{"formula": "orthorhombic intermetallic BaPtIn₂", "sg": "Cmcm", "case": "r2SCAN structure, axes a < c < b", "xc": "PBEsol + Boltzmann transport with a constant mean free path", "remark": "the same calculation in r2SCAN missed its lab check; the mean Hall coefficient's sign depends on the scattering that is assumed", "low-field Hall coefficient R0 for H ∥ a at T = 295 K [×10⁻¹⁰ m³/C]": -5.54, "295 K ordinary Hall coeff. (low field, B along b, − for electrons, + for holes) [×10⁻¹⁰ m³/C]": 2.65, "ordinary Hall coefficient R0 in the low-field limit (T = 295 K, H ∥ c, negative for electrons) [×10⁻¹⁰ m³/C]": -0.784, "direction-averaged ordinary low-field Hall coefficient RH at 295 K (negative for electrons) [×10⁻¹⁰ m³/C]": -1.22}
{"formula": "OH-terminated α-cristobalite SiO₂(101) bearing 4.9 single Si–OH groups per square nanometer", "case": "C atom (bonded to 3 H and In; one of 3 alike) of intact adsorbed InMe3, coverage 0.61 per nm²", "xc": "r2SCAN ΔSCF on r2SCAN+rVV10 geometries", "remark": "its lab check passed, but had no case like this", "BE(C 1s) relative to E_vac of the surface prior to adsorption (single-line experimental calibration) [eV]": 288.60}
{"formula": "wurtzite-type AlN with calcium substituted on 16.7% and silicon on 16.7% of the cation sites", "case": "stress-free, one quasi-random Al32Ca8Si8N48 cell, lowest unconstrained path found for polarization reversal in 48 formula units", "xc": "HSE06 on r2SCAN+rVV10 geometries", "theoretical band gap Eg (at the transition state) [eV]": 3.56}
{"formula": "amorphous HfAl2O5", "case": "reaction Al-O + NH3 → Al-NH2 + H-O of one molecule with one Al-O bond, at one 1.79 Å bond picked as typical, with the attacked Al bonded to 4 O, and the leaving O to 1 Al and 2 Hf at angles of 120° and 128° to the bond", "xc": "rev-vdW-DF2 on r2SCAN+rVV10 geometries", "remark": "not checked against measurements; a learned potential made the glass; other bonds change too; the search is unsure in glasses with a metal", "initial-state energy (molecule next to the bond) referenced to the free gas and the bare glass [eV]": 0.34}
{"formula": "amorphous In-Ga-Zn oxide (In:Ga:Zn = 3:1:2)", "case": "O atom (bonded to 2 In and 2 Zn; 2.64 Å from the defect) at an O vacancy (charge +2; the missing O was bonded to 3 In and 1 Zn; nearest metals Zn at 1.9 Å, In at 2.3 Å, In at 2.4 Å, In at 2.6 Å and In at 3.4 Å)", "xc": "HSE06 on r2SCAN geometries", "remark": "such values missed their lab check; a learned potential made the glass; includes a lasting rearrangement of the glass", "¹⁷O quadrupole coupling C_Q (eQV_zz/h) [MHz]": -3.17}
{"formula": "the gas-phase dissociation C3H8 → iPr + H", "case": "parent molecule: propane", "xc": "PBE0-D3(BJ)//ωB97X-D3(BJ)", "remark": "not checked against measurements", "ΔE_diss(0 K) [eV]": 3.96}
{"formula": "single-layer WS₂ stacked on polar single-layer CuInP₂S₆", "case": "2×2 on 1×1 cells, the polar layer strained to fit, the polar layer's dipole towards WS2, which lies on its side with the Cu", "xc": "rev-vdW-DF2 with spin-orbit coupling", "remark": "not checked against measurements", "valence band maximum of WS₂ relative to that of the polar layer [eV]": 0.446, "WS₂ VB edge position relative to E_vac below the polar layer [eV]": -6.138, "conduction band offset of WS₂ relative to the polar layer [eV]": 0.720, "ECB of WS₂ on the vacuum scale (zero in the vacuum beneath the polar layer) [eV]": -4.527}
{"formula": "non-crystalline Si₃N₄ with 4.3 surface NH₂ and 4.3 surface NH per square nanometer", "case": "reaction N-H* + Hf(OtBu)4 → N-Hf(OtBu)3* + tBuOH (Hf(OtBu)4 = tetrakis(tert-butoxo)hafnium) at a full inhibitor layer of acetylacetone (enol) (bound by Hacac + NH2* → C5H7O2* + NH3; 3.4 per nm²), 1.16 nm² cell", "xc": "ωB97M-V//r2SCAN+rVV10", "remark": "not checked against measurements; crowded by its periodic images; from a constrained structure, not a true saddle; its edge-sharing tetrahedra may be unusually reactive; one patch of a glass that a learned potential made; other bonds change too; the slab has a lower form", "transition-state energy relative to the adsorbed state [eV]": 7.88}